Calculated properties

Formula  Space group  Case  Functional  Remark  Result
monoclinic As2Se3  P21/c, no. 14  bismuth incorporated on the selenium sublattice (site 2 of 3), on 1 of 24 sublattice sites  PET-OMat-S (machine-learned potential)  doubtful: it includes the strain energy of another functional's geometry  ΔE_sub 1.12 eV
SSb2Se2  R-3m, no. 166  sheet, 1-layer  HSEsol  -  E_vac − E_CBM 4.86 eV
FeNb4Ta3  P4/mmm, no. 123  neutral tantalum vacancy (14-fold site), 32-atom supercell  DFT-PBEsol  doubtful  total spin magnetic moment of the cell 2.599 Bohr magnetons
Cs4RhO4  I4/m  (100) surface, 17.2 Å film  WC  not the ground state  maximum local spin moment 1.520 Bohr magnetons
Al2AuCa  Cmcm, no. 63  lead incorporated on the aluminum sublattice, on 1 of 16 sublattice sites  TM  -  D(E) averaged from about 0.4 eV below to about 0.4 eV above EF 0.302 states/eV per atom
MgY3Zn4  R-3m, no. 166  neutral zinc vacancy (8-fold site), 32-atom supercell  r2SCAN+SOC  -  D(E) averaged from about 0.4 eV below to about 0.4 eV above EF 0.625 states/eV per atom
Cu2MoTi5  I4/mmm, no. 139  neutral copper vacancy, 32 atoms per supercell, pure elements as reference  PET-OMat-S (machine-learned potential)  -  E_form 1.46 eV
AuCa2Pt4Sn3  P-4m2, no. 115  neutral platinum vacancy (site 1 of 3), 30-atom supercell  DFT-PBEsol  -  D(E) averaged from about 0.4 eV below to about 0.4 eV above EF 0.456 states/eV per atom
CoFe6Mn6NiPt2  I4mm, no. 107  -  DFT-PBEsol  doubtful  D(E) averaged from about 0.4 eV below to about 0.4 eV above EF 1.269 states/eV per atom; near-EF spin polarization 0.36 %; maximum local spin moment 1.900 Bohr magnetons; ΔH_mix relative to Mn3Fe3PtNi (P4mm) and Mn3Fe3PtCo (P4mm) 0.019 meV/atom
LiLuTe2  P-3m1  neutral Li vacancy, 36-atom cell  DFT-HSE06  -  calculated largest eigenvalue gap in the neighborhood of the Fermi level 1.681 eV; calculated energy gap between occupied and unoccupied states 0.000 eV
HfZrO4  I41/amd  (110) surface, 7.1 Å film  PET-MAD-S 1.6 (machine-learned potential)  -  surface energy 1.45 J m⁻²
Ti2V2Mn  Fmmm  -  DFT-r2SCAN  -  D(E) averaged from about 0.4 eV below to about 0.4 eV above EF 1.166 states/eV per atom
AgIn2Po3At  P1  -  DFT-r2SCAN  -  a 4.602 Å; b-axis lattice constant 7.941 Å; lattice constant c 8.177 Å
La8As5S3  R-3m  neutral As vacancy (site 2 of 3), 32-atom cell  r2SCAN+D3(BJ)-ATM+SOC  -  D(E) averaged from about 0.4 eV below to about 0.4 eV above EF 0.438 states/eV per atom
MgPrGa  P-62m  (10-10) surface, 6.4 Å film  DFT-PBEsol  -  D(E) averaged from about 0.2 eV below to about 0.2 eV above EF 2.893 states/eV per atom; maximum local spin moment 2.323 Bohr magnetons
B3Nb2 (001)  Cmcm, no. 63  thickness t = 6.2 Å  DFT-HSE06  -  calculated electronic band gap 0.00 eV
AsNbO5 (100)  P4/n, no. 85  thickness t = 13.2 Å  DFT-r2SCAN  -  E_vac − E_CBM 5.41 eV
Co4Ni8Y  C2/m, no. 12  neutral antisite yttrium on the cobalt sublattice, 26 atoms per supercell, pure elements as reference  DFT-PBEsol  -  E_form 1.60 eV
ordered CdSe0.5Te0.5  P4/nmm, no. 129  -  PET-OMat-S (machine-learned potential)  -  mean atomic volume 26.4 Å³ per atom
BaF4Ni (010)  Cmc21, no. 36  thickness t = 21.6 Å  DFT-HSE06  -  ionization energy 8.16 eV
S4Sb4Se4Si  Imm2, no. 44  -  MS2  doubtful  directional harmonic mean hole mass ⟨1/mh*⟩⁻¹ 0.580 mₑ
Cd2K2SSeTe  Cm, no. 8  -  DFT-HSE06  doubtful: it includes the strain energy of another functional's geometry  ΔH_mix relative to K2Cd2STe2 (C2/m) and K2Cd2SSe2 (C2/m) 5.955 meV/atom
Cl6MnNi  P-31m, no. 162  neutral interstitial hydrogen atom, 24 atoms per supercell, pure elements as reference  DFT-r2SCAN  doubtful: it includes the strain energy of another functional's geometry  E_form -0.36 eV
CoFePt2  I4/mmm, no. 139  neutral antisite cobalt on the iron sublattice, 32 atoms per supercell, pure elements as reference  PET-OMat-S (machine-learned potential)  -  E_form 0.37 eV
AsS2Sc4Si  P2/m, no. 10  zinc incorporated on the silicon sublattice, on 1 of 4 sublattice sites  AM05  -  D(E) averaged from about 0.4 eV below to about 0.4 eV above EF 0.363 states/eV per atom
B4Co2FePd  P-1, no. 2  -  DFT-HSE06  -  ΔEf 0.08 eV per atom
Co3CdN  Pm-3m  -  PBEsol+DMFT  -  max. long-lived d moment (PM state) 0.784 Bohr magnetons; maximum short-time (τ = 0) d-shell moment 1.545 Bohr magnetons
oP10-B4Cr (001)  -  thickness t = 8.5 Å  BEEF-vdW  -  D(E) averaged from about 0.2 eV below to about 0.2 eV above EF 0.269 states/eV per atom; near-EF spin polarization -3.76 %; maximum local spin moment 0.892 Bohr magnetons
Ba2MnPt3Sn4  P-4m2  neutral Sn vacancy (site 2 of 3), 30-atom cell, from the pure elements  DFT-r2SCAN  -  E_form 1.94 eV
CaPt2Y (110)  P4/mmm, no. 123  thickness t = 7.3 Å  DFT-PBEsol  -  work function 3.37 eV
CrNb2Ru (110)  P4/mmm, no. 123  thickness t = 6.6 Å  DFT-PBEsol  -  work function 4.56 eV
Pt3Cu4Al  R3m  -  DFT-r2SCAN  -  mean atomic volume 13.5 Å³ per atom